Computed values

According to ωB97X-D3(BJ), the protonolysis reaction Al(C₂H₅)₂(CH₃O)(g) + CH₃OH(g) → Al(C₂H₅)(CH₃O)₂(g) + C₂H₆(g) has a distance between the Al and C atoms of the reacting bond in the first reactant of 1.96 Å, an Al-C Mayer BO (reacting bond, reactant 1) of 1.03, a Hirshfeld partial charge on the Al atom of the first reactant of 0.60 e, a H–O bond length (reacting bond, second reactant) of 0.96 Å and a second-reactant Mayer bond order for the H–O bond that undergoes reaction of 0.98.
According to ωB97X-D3(BJ), an intermediate of the gas-phase ligand exchange In(CH3)3 + Al(N(CH3)2)3 → In(N(CH3)2)(CH3)2 + Al(N(CH3)2)2(CH3) (singlet, with both the old and the new bonds) has a r_Al–C (bond formed during the reaction) of 2.09 Å and a Mayer bond order of the Al–C bond formed in the reaction of 0.84.
At the ωB97X-D3(BJ) level, the gas-phase adduct of Al(C₂H₅)₂I with HI preceding protonolysis to Al(C₂H₅)I₂ and C₂H₆ (spin singlet) shows a r(Al–C) of the scissile bond of 1.95 Å, a Mayer bond order of the Al–C bond broken in the reaction of 1.06, a r(H–I) of the scissile bond of 1.61 Å, a Mayer bond order of the H–I bond broken in the reaction of 0.96, a r_Al–I (bond formed during the reaction) of 2.91 Å and a Mayer bond order of the Al–I bond formed in the reaction of 0.34.